{"compound": "La₅NS₄", "space_group": "C2/m", "system": "Zr_La (site 2 of 3), 1 in 15", "method": "GGA-PBEsol", "DOS within ~0.4 eV of E_F [states/eV per atom]": 0.464}
{"compound": "ordered Mg₀.₅Zn₀.₅S(110) surface", "space_group": "I4̄2d", "system": "5.9 Å film", "method": "r²SCAN", "mean nearest-neighbor separation [Å]": 2.300, "separation of the film's two opposite outermost atomic planes [Å]": 4.184, "closest atom–atom distance [Å]": 2.237}
{"compound": "Hf3PdNiCuAl3", "space_group": "P-6", "method": "PET-OMat-S (machine-learned potential)", "G_Hill [GPa]": 55.81, "aggregate Young's modulus Y (VRH) [GPa]": 146.2, "elastic constant C11 [GPa]": 194.1, "elastic constant C12 [GPa]": 79.94, "elastic constant C13 [GPa]": 111.7, "elastic constant C33 [GPa]": 160.8}
{"compound": "CaBi₂SnO₆", "space_group": "R3", "system": "N_O (4-fold site), 1 in 18", "method": "r²SCAN+D3(BJ)-ATM", "remark": "doubtful: the cells may differ in a second way, such as a distortion that only some of them made, so their differences needn't come from the stated change", "calculated max. energy gap near E_F [eV]": 1.737, "calculated HOMO-LUMO gap [eV]": 1.230}